First-principles data

crystal  symmetry  case  theory  result
Sr6SnSiO2  P4/mmm  1 + 1 superlattice  DFT-HSE06  volume 26.4 Å³/atom
ZrNbCN  Pmma, no. 51  -  DFT (LDA)  density of states within about 0.4 eV of the Fermi level 0.312 states/eV per atom
niobium boride NbB2  R-3m, no. 166  -  rSCAN  density of states within about 0.4 eV of the Fermi level 0.139 states/eV per atom
Hf-Ga compound HfGa2  P6/mmm, no. 191  -  DFT-PBEsol  density of states within about 0.4 eV of the Fermi level 0.223 states/eV per atom
hafnium cobalt boride HfCoB3  Cmcm, no. 63  -  DFT-r2SCAN  density of states within about 0.4 eV of the Fermi level 0.205 states/eV per atom
NbAs  I41md  -  DFT-HSE06  formation energy -0.87 eV/atom
Cs2Tl2NiPdSe4  Pmm2, no. 25  superlattice period 1 + 1  DFT-PBEsol  volume 28.4 Å³/atom
AgAuO2  P21/m  2 + 2 superlattice  r²SCAN+D3(BJ)  density 9.868 g/cm³; mean distance to the nearest neighbour 2.034 Å; lattice constant a 6.272 Å; lattice constant b 3.049 Å; lattice constant c 12.11 Å; β of the conventional cell 101.7 °
Nb2SnSiAs2  P-4m2, no. 115  superlattice period 1 + 1  PET-OMat-S (machine-learned potential)  bulk modulus 125 GPa
Zn4SeTe3  R3m  -  DFT (LDA)  electron effective mass 0.08 m_e
Co-Pt-Al compound Co2PtAl3  P4/mmm, no. 123  -  DFT-PBEsol  elastic constant C33 259.6 GPa; elastic constant C44 118.3 GPa; highest zone-centre vibration of the computed cell 385.8 cm⁻¹; Poisson's ratio (Hill average) 0.277; longitudinal speed of sound in a polycrystal 6.154 km/s; transverse speed of sound in a polycrystal 3.418 km/s
A15 Ta3Au  -  -  DFT-HSE06  density of states within about 0.4 eV of the Fermi level 0.909 states/eV per atom